Calculated properties

* Zr on W's site in amorphous WSi2, mean over sites: r²SCAN (remark: a learned potential made the glass) Bader partial charge of zirconium 1.37 e, atomic volume of Zr from Bader analysis 12.8 Å^3, magnetic moment on Zr 0 μB, minimum interatomic distance to Zr 2.60 Å
* monoclinic O$_{2}$Zr, C-Ga pair (C$_{\mathrm{O}}$–Ga$_{\mathrm{Zr}}$), -3 charge state, on the oxygen site with 4 zirconium neighbors between 2.15 and 2.27 Å: r²SCAN Bader charge of one Zr atom 3.9 Å from the defect center 2.66 e, Bader charge of one O atom 5.0 Å from the defect center -1.31 e
* hexagonal La$_{2}$O$_{3}$ in P$\bar{3}$m1, Zr-O pair (Zr$_{\mathrm{La}}$–O$_{\mathrm{i}}$), charge -1, atom: Zr with 5 O at 1.94 to 2.24 Å, part of the defect: r²SCAN ground-state Bader charge of Zr 2.53 e
* clean (0001) surface of β-Si$_{3}$N$_{4}$, Zr atom (bonded to 3 N and C, and to 3 N of the surface) of intact adsorbed ZrCp(NMe2)3, 0.67 nm⁻² coverage: r2SCAN on r2SCAN+rVV10 geometries (remark: the surface is metastable, as it has a lower form; partly dissociated, with a bond stretched by over 18%; less sure, as electrons probably drifted into a level that the hole pulls down) Bader charge on core-ionised Zr, counting the hole's positive charge 2.22 e, increase in the adsorbate's Bader electron population with the core hole (an overestimate of the charge transfer) 0.57
* dimerized (100) surface of Si$_{0.5}$Ge$_{0.5}$ with (2×1) periodicity and one hydrogen atom adsorbed on each dimer atom, Zr atom (in C9H17N2Zr; bonded to 2 N and 5 C, and to Si of the surface) of the adsorbed product of the step Si-H* + ZrCp(NMe2)3 → Si-Zr(C5H5)(NMe2)2* + HNMe2, 0.82 nm⁻² coverage: r2SCAN on r2SCAN+rVV10 geometries (remark: one random arrangement of the alloy; the product may have lower forms) Bader charge on Zr in the ground state 2.11 e, Bader charge on core-ionised Zr, counting the hole's positive charge 1.88 e, increase in the adsorbate's Bader electron population with the core hole (an overestimate of the charge transfer) 0.44
* F-terminated Si(100)-(2×1) (one F per dimer atom), Zr atom (bonded to 3 N and 5 C, and to F of the surface) of intact adsorbed ZrCp(NMe2)3, 0.85 nm⁻² coverage: r2SCAN on r2SCAN+rVV10 geometries (remark: at best metastable, as a reacted form is lower) Bader charge on Zr in the ground state 2.31 e, Bader charge on core-ionised Zr, counting the hole's positive charge 2.18 e, increase in the adsorbate's Bader electron population with the core hole (an overestimate of the charge transfer) 0.17
* AlOs in Pm$\bar{3}$m, vacancy-assisted Zr migration, Zr substituting for Os together with an Os vacancy as the initial state, whose lowest-energy solute-vacancy complex places Zr on an Al site: r²SCAN Bader charge on Zr in the most stable configuration 1.57 e, magnetic moment of Zr in the lowest-energy state 0 μB, relaxation volume Ω$_{rel}$ of the lowest-energy state 8.3 Å^3, closest Zr-Os contact in the lowest-energy structure 2.63 Å, closest Zr-Al contact in the lowest-energy structure 2.81 Å
* OH-terminated amorphous InGaZnO$_{4}$ (6.9 OH nm⁻²), Zr atom (in C7H11NZr; bonded to N and 5 C, and to 3 O of the surface) of the adsorbed product of the step O-H* + O-Zr(C5H5)(NMe2)2* → (O)2Zr(C5H5)(NMe2)* + HNMe2 (earlier: ZrCp(NMe2)3 binds at O-H and loses NMe2 as HNMe2), 0.86 nm⁻² coverage: r2SCAN on r2SCAN+rVV10 geometries (remark: one small patch, and a learned potential made the glass; the surface is metastable, as it has a lower form; the product may have lower forms) Bader charge on Zr in the ground state 2.40 e, Bader charge on core-ionised Zr, counting the hole's positive charge 2.34 e, increase in the adsorbate's Bader electron population with the core hole (an overestimate of the charge transfer) 0.56
* ZrSiO4 in I41/amd, P on Si's site next to a vacancy of O, charge -3, atom: Zr with 7 O at 2.18 to 2.51 Å and 1 P at 2.40 Å, 2.4 Å from the defect: r²SCAN ground-state Bader charge of Zr 2.37 e, Bader charge difference Δq of Zr (defective minus pristine crystal) -0.38 e
* HfO$_{4}$Zr in Pc, C-W pair (C$_{\mathrm{O}}$–W$_{\mathrm{Hf}}$), -2 charge state, polar o-phase, Hf and Zr ordered on alternate (001) planes, O site with O–Hf = 2.13–2.25 Å (×2) and O–Zr = 2.13–2.26 Å (×2): r²SCAN Bader charge of one Zr atom 2.8 Å from the defect center 2.58 e, Bader charge of one O atom 3.0 Å from the defect center -1.30 e, mean Bader charge on 2 O atoms at 3.2 Å from the defect centre -1.33 e, Bader charge of one O atom 3.4 Å from the defect center -1.34 e, Bader charge of one Zr atom 3.5 Å from the defect center 2.54 e, Bader charge of one O atom 3.6 Å from the defect center -1.33 e